Computed values

Q: What does r2SCAN meta-GGA give for LiIr₂Al₄ [R-3m, no. 166]?
A: The ρ is 7.96 g/cm³, the energy relative to competing phases is 13 meV per atom and the density of states at the Fermi energy is 0.41 per eV per atom.

Q: What does r2SCAN+rVV10 give for aluminum monotelluride [R3m, no. 160]?
A: The ρ is 4.10 g/cm³, the energy relative to competing phases is 2 meV per atom and the atomisation energy per atom is 3.56 eV per atom.

Q: What does r2SCAN meta-GGA give for V₄O₅ [I4/m, no. 87]?
A: The ρ is 5.26 g/cm³, the energy relative to competing phases is 1 meV per atom and the atomisation energy per atom is 6.15 eV per atom.

Q: What does r2SCAN meta-GGA give for Hf₃ZrTa₈Sb₃As [Pmm2, no. 25]?
A: The ρ is 13.39 g/cm³, the energy relative to competing phases is 23 meV per atom, the atomisation energy per atom is 6.56 eV per atom and the density of states at the Fermi energy is 0.46 per eV per atom.

Q: What does r2SCAN+rVV10 give for In₂SeS₂ [R-3m, no. 166]?
A: The ρ is 5.30 g/cm³, the energy relative to competing phases is 33 meV per atom and the atomisation energy per atom is 3.52 eV per atom.

Task: estimate the r2SCAN meta-GGA result for MnCu3 [I4/mmm].
Answer: ρ 8.25 g/cm³, energy relative to competing phases 25 meV per atom, atomisation energy per atom 3.75 eV per atom and density of states at the Fermi energy 0.26 per eV per atom

Q: What does r2SCAN meta-GGA give for MgZn₃O₄ [Pmn2₁, no. 31]?
A: The ρ is 5.00 g/cm³, the energy relative to competing phases is 24 meV per atom and the atomisation energy per atom is 4.13 eV per atom.

Task: estimate the r2SCAN meta-GGA result for RbPd2P2 [P4/mmm].
Answer: ρ 5.26 g/cm³, energy relative to competing phases 98 meV per atom, atomisation energy per atom 3.63 eV per atom and density of states at the Fermi energy 0.67 per eV per atom

In experiments on CaFeF5 (P21/c), the density is 3.22 g/cm³.
Q: What does r2SCAN+U give for CaFeF₅ [P2₁/c, no. 14]?
A: The ρ is 3.19 g/cm³ and the energy relative to competing phases is 15 meV per atom.

Q: What does r2SCAN meta-GGA give for TmMgS₂ [Fd-3m, no. 227]?
A: The ρ is 5.71 g/cm³, the energy relative to competing phases is 128 meV per atom and the density of states at the Fermi energy is 0.32 per eV per atom.

Task: estimate the r2SCAN meta-GGA result for MnCoRhSi [F-43m].
Answer: ρ 8.35 g/cm³, energy relative to competing phases 21 meV per atom, atomisation energy per atom 5.10 eV per atom and density of states at the Fermi energy 0.23 per eV per atom

Q: What does r2SCAN meta-GGA give for CdSbAs [Pna2₁, no. 33]?
A: The ρ is 5.44 g/cm³, the energy relative to competing phases is 22 meV per atom and the atomisation energy per atom is 2.25 eV per atom.

Task: estimate the DFT (PBEsol) result for PdScO₂ [R-3m, no. 166].
Answer: ρ 5.95 g/cm³, energy relative to competing phases 141 meV per atom and density of states at the Fermi energy 0.14 per eV per atom

Q: What does r2SCAN+rVV10 give for Er₁₅Ga₂Si₁₄ [Imm2, no. 44]?
A: The ρ is 7.90 g/cm³, the energy relative to competing phases is 13 meV per atom and the density of states at the Fermi energy is 0.45 per eV per atom.

Q: What does r2SCAN meta-GGA give for YCo₃O₆ [C2/m, no. 12]?
A: The ρ is 5.60 g/cm³, the energy relative to competing phases is 5 meV per atom and the atomisation energy per atom is 5.50 eV per atom.

Q: What does r2SCAN meta-GGA give for PrNi₂B₂C [I4/mmm, no. 139]?
A: The ρ is 7.08 g/cm³, the energy relative to competing phases is -19 meV per atom and the density of states at the Fermi energy is 0.35 per eV per atom.